Calculated properties

According to r2SCAN+U, CrPO4 (Pnma) has a ratio of bulk to shear moduli (K/G) of 1.54, a speed of longitudinal sound waves of 7.96 km s⁻¹, a transverse sound velocity of 4.70 km s⁻¹, an average sound speed v_avg of 5.21 km s⁻¹, a T_Debye of 707 K and a minimal lattice thermal conductivity (k_min) of 2.0 W/m·K.
At the r2SCAN+rVV10 level, Ba12RhPt5 (C2/m) (remark: metallic, and in good metals electrons carry most of the heat) shows a ratio of bulk to shear moduli (K/G) of 2.38, a speed of longitudinal sound waves of 2.04 km s⁻¹, a transverse sound velocity of 1.06 km s⁻¹, an average sound speed v_avg of 1.19 km s⁻¹, a T_Debye of 100 K and a minimal lattice thermal conductivity (k_min) of 0.19 W/m·K.
According to r2SCAN, BaFeCoP2 (I-4m2) (remark: metallic, and in good metals electrons carry most of the heat) has a ratio of bulk to shear moduli (K/G) of 1.32, a speed of longitudinal sound waves of 4.90 km s⁻¹, a transverse sound velocity of 3.01 km s⁻¹, an average sound speed v_avg of 3.32 km s⁻¹, a T_Debye of 375 K and a minimal lattice thermal conductivity (k_min) of 0.87 W/m·K.
According to r2SCAN, La1 Pt3 (R3̄m) (remark: metallic, and in good metals electrons carry most of the heat) has a ratio of bulk to shear moduli (K/G) of 3.02, a speed of longitudinal sound waves of 3.98 km s⁻¹, a transverse sound velocity of 1.91 km s⁻¹, an average sound speed v_avg of 2.14 km s⁻¹, a T_Debye of 238 K and a minimal lattice thermal conductivity (k_min) of 0.60 W/m·K.
According to r2SCAN, AgGaO(SeO4) (C2/c) has a ratio of bulk to shear moduli (K/G) of 2.89, a speed of longitudinal sound waves of 4.85 km s⁻¹, a transverse sound velocity of 2.36 km s⁻¹, an average sound speed v_avg of 2.65 km s⁻¹, a T_Debye of 341 K and a minimal lattice thermal conductivity (k_min) of 1.0 W/m·K.
At the r2SCAN+rVV10 level, S3 Sn1 V1 (Pnma) (remark: metallic, and in good metals electrons carry most of the heat) shows a ratio of bulk to shear moduli (K/G) of 1.79, a speed of longitudinal sound waves of 4.02 km s⁻¹, a transverse sound velocity of 2.27 km s⁻¹, an average sound speed v_avg of 2.53 km s⁻¹, a T_Debye of 277 K and a minimal lattice thermal conductivity (k_min) of 0.64 W/m·K.
At the r2SCAN level, Zr2AgN (Cmcm) (remark: metallic, and in good metals electrons carry most of the heat) shows a ratio of bulk to shear moduli (K/G) of 2.11, a speed of longitudinal sound waves of 5.52 km s⁻¹, a transverse sound velocity of 2.97 km s⁻¹, an average sound speed v_avg of 3.32 km s⁻¹, a T_Debye of 390 K and a minimal lattice thermal conductivity (k_min) of 0.99 W/m·K.
According to r2SCAN+U, Ba3 Mn2 O9 Ta1 (C2/m) has a ratio of bulk to shear moduli (K/G) of 1.54, a speed of longitudinal sound waves of 6.30 km s⁻¹, a transverse sound velocity of 3.71 km s⁻¹, an average sound speed v_avg of 4.11 km s⁻¹, a T_Debye of 523 K and a minimal lattice thermal conductivity (k_min) of 1.4 W/m·K.
According to r2SCAN, Mg3 Zn2 (P4₂/mnm) (remark: metallic, and in good metals electrons carry most of the heat) has a ratio of bulk to shear moduli (K/G) of 1.98, a speed of longitudinal sound waves of 5.00 km s⁻¹, a transverse sound velocity of 2.75 km s⁻¹, an average sound speed v_avg of 3.07 km s⁻¹, a T_Debye of 344 K and a minimal lattice thermal conductivity (k_min) of 0.83 W/m·K.
At the r2SCAN level, Cr1 P1 Zr1 (P4/nmm) (remark: metallic, and in good metals electrons carry most of the heat) shows a ratio of bulk to shear moduli (K/G) of 1.43, a speed of longitudinal sound waves of 6.60 km s⁻¹, a transverse sound velocity of 3.97 km s⁻¹, an average sound speed v_avg of 4.39 km s⁻¹, a T_Debye of 525 K and a minimal lattice thermal conductivity (k_min) of 1.3 W/m·K.
According to r2SCAN, HfTaB3 (Cmcm) (remark: metallic, and in good metals electrons carry most of the heat) has a ratio of bulk to shear moduli (K/G) of 1.16, a speed of longitudinal sound waves of 6.90 km s⁻¹, a transverse sound velocity of 4.38 km s⁻¹, an average sound speed v_avg of 4.81 km s⁻¹, a T_Debye of 656 K and a minimal lattice thermal conductivity (k_min) of 1.8 W/m·K.
At the r2SCAN+rVV10 level, Br3 In1 Mg1 (Pnma) shows a ratio of bulk to shear moduli (K/G) of 1.77, a speed of longitudinal sound waves of 2.88 km s⁻¹, a transverse sound velocity of 1.63 km s⁻¹, an average sound speed v_avg of 1.82 km s⁻¹, a T_Debye of 178 K and a minimal lattice thermal conductivity (k_min) of 0.37 W/m·K.
At the r2SCAN+rVV10 level, As2 Cs3 Na2 Rb1 (P3m1) shows a ratio of bulk to shear moduli (K/G) of 1.72, a speed of longitudinal sound waves of 2.65 km s⁻¹, a transverse sound velocity of 1.52 km s⁻¹, an average sound speed v_avg of 1.68 km s⁻¹, a T_Debye of 149 K and a minimal lattice thermal conductivity (k_min) of 0.28 W/m·K.
According to r2SCAN, Au1 In3 Pt2 Y3 (P6̄2m) (remark: metallic, and in good metals electrons carry most of the heat) has a ratio of bulk to shear moduli (K/G) of 2.32, a speed of longitudinal sound waves of 4.04 km s⁻¹, a transverse sound velocity of 2.11 km s⁻¹, an average sound speed v_avg of 2.36 km s⁻¹, a T_Debye of 251 K and a minimal lattice thermal conductivity (k_min) of 0.59 W/m·K.
According to r2SCAN+U, Cr1 Ga1 O6 V2 (R3) has a ratio of bulk to shear moduli (K/G) of 2.93, a speed of longitudinal sound waves of 7.89 km s⁻¹, a transverse sound velocity of 3.82 km s⁻¹, an average sound speed v_avg of 4.29 km s⁻¹, a T_Debye of 594 K and a minimal lattice thermal conductivity (k_min) of 1.9 W/m·K.
At the r2SCAN level, C1 S1 Ti1 Zr1 (P6₃mc) (remark: metallic, and in good metals electrons carry most of the heat) shows a ratio of bulk to shear moduli (K/G) of 1.42, a speed of longitudinal sound waves of 7.96 km s⁻¹, a transverse sound velocity of 4.80 km s⁻¹, an average sound speed v_avg of 5.31 km s⁻¹, a T_Debye of 656 K and a minimal lattice thermal conductivity (k_min) of 1.7 W/m·K.